Simulation summary

Compound & System & Theory & Remark & Result \\
\hline
surface decomposition of OSiO* to SiO* + O* on the Al termination of Al3Ti(110) & - & RPBE//rev-vdW-DF2 & the surface itself rearranges & activation barrier from the adsorbed reactant 0.37 eV \\
reaction Mo((CH3)3CN)2(N(CH3)2)2* → Mo((CH3)3CN)2(CH3NCH2)(N(CH3)2)* + H* on Mo/N-terminated β-Mo2N(001) & - & optB88-vdW//rev-vdW-DF2 & the same calculation in rev-vdW-DF2 missed its lab check; the program warned about an electronic state & activation barrier from the adsorbed reactant 0.89 eV; energy of the transition state relative to the gas-phase reactant -4.70 eV \\
decomposition of surface-bound CH2NH2 to surface-bound CH2NH and hydrogen adatom on Ni(111) & - & rev-vdW-DF2 & this method missed its lab check & activation barrier from the adsorbed reactant 1.14 eV \\
SiF2N(CH3)2* dissociation to N(CH3)2* and SiF2* on the silicon-terminated hexagonal MoSi2(10-11) surface & - & RPBE//rev-vdW-DF2 & - & activation barrier from the adsorbed reactant 0.69 eV \\
chlorine loss from adsorbed SiCl3 (SiCl3* → SiCl2* + Cl*) on the Si/Ti-terminated C54-TiSi2(131) slab with bulk axes a < b < c & - & rev-vdW-DF2 & this method missed its lab check & activation barrier from the adsorbed reactant 0.05 eV \\
decomposition of surface-bound CH2CH2CHC to surface-bound CHCH2CHC and hydrogen adatom on Rh(211) & - & optB88-vdW//rev-vdW-DF2 & the same calculation in rev-vdW-DF2 missed its lab check & activation barrier from the adsorbed reactant 0.50 eV \\
H-elimination step cyclo[CH(O)CHCHCHCHCH]* → cyclo[CCHCH(O)CHCHCH]* + H* on an Ir(211) slab & - & RPBE//rev-vdW-DF2 & - & activation barrier from the adsorbed reactant 0.93 eV \\
the reaction Ir(acac)(CO)2* → Ir(CH3C(O)CHC(CH2)O)(CO)2* + H* on Si-terminated IrSi(011) (axes b < a < c) & acac: acetylacetonate & RPBE//rev-vdW-DF2 & - & activation barrier from the adsorbed reactant 0.62 eV; energy of the transition state relative to the gas-phase reactant -0.06 eV \\
dissociation of adsorbed Si2H6 into adsorbed SiH3SiH2 and H on Si-precovered Ru(0001) (11.8 Si atoms per nm²) & lateral cell area: 1.02 nm² & r2SCAN+rVV10//rev-vdW-DF2 & the same calculation in rev-vdW-DF2 missed its lab check on clean surfaces' barriers; the layer has a lower arrangement that the search missed & activation barrier from the adsorbed reactant 0.10 eV; energy of the transition state relative to the gas-phase reactant -0.29 eV \\
fluorine transfer from adsorbed Al(N(CH3)2)F to the Al-terminated Al3Ta(110) surface leaving adsorbed Al(N(CH3)2) & - & optB88-vdW//rev-vdW-DF2 & the same calculation in rev-vdW-DF2 missed its lab check & activation barrier from the adsorbed reactant 0.87 eV \\
reaction Mo(N(CH3)2)4* → Mo(N(CH3)2)3* + N(CH3)2* on Mo(110) & - & optB88-vdW//rev-vdW-DF2 & the same calculation in rev-vdW-DF2 missed its lab check & activation barrier from the adsorbed reactant 0.04 eV; energy of the transition state relative to the gas-phase reactant -3.94 eV \\
CCC* dissociation into C2* and C* on the Si-terminated TaSi2(10-12) surface & - & r2SCAN+rVV10//rev-vdW-DF2 & the same calculation in rev-vdW-DF2 missed its lab check; the surface itself rearranges & activation barrier from the adsorbed reactant 1.98 eV \\